Computed values

| compound | symmetry | functional | remark | formation energy referenced to the P2/m phases of Y$_3$Sc$_2$InN$_6$ and Y$_3$Sc$_2$GaN$_6$ [meV/atom] |
|---|---|---|---|---|
| Y$_6$Sc$_4$InGaN$_{12}$ | C2/m | r2SCAN meta-GGA | doubtful: the cell and its end members may not have kept one structure | 0.777 |